Computed values

| formula | space group | system | method | remark | result |
|---|---|---|---|---|---|
| wurtzite gallium nitride | - | boron atom occupying a gallium lattice site, charge +1, spin 1/2, about C3v symmetry, nucleus: Ga with 4 N at 1.95 Å, 4.35 Å from the atom with the most spin, mean of 6 alike | PBEsol on HSE06 geometries | - | e²qQ/h for ⁶⁹Ga 1.58 MHz; ∫(ρ↑ − ρ↓) dV over the atom's Voronoi cell 0.001 electrons |
| IGZO | P2/m | nitrogen interstitial defect, Ga and Zn ordered in rows, charge +2, spin 1/2, about Cs symmetry, nucleus: Ga with 5 O at 1.83 to 2.09 Å, 2.47 Å from the atom with the most spin | PBEsol on HSE06 geometries | the sign means little, as η is near 1 | e²qQ/h for ⁶⁹Ga -34.1 MHz |
| beta-Ga2O3 | C2/m | C on O's site next to N on O's site, charge 0, spin 1/2, on the O site with 3 Ga at a mean 1.87 Å and the O site with 3 Ga at a mean 1.87 Å, about Cs symmetry, nucleus: Ga with 3 O at 1.83 to 1.84 Å and 1 N at 1.97 Å, 2.75 Å from the atom with the most spin, mean of 2 alike | r2SCAN on HSE06 geometries | this charge is never the stable one | e²qQ/h for ⁶⁹Ga -18.2 MHz; ∫(ρ↑ − ρ↓) dV over the atom's Voronoi cell 0.024 electrons |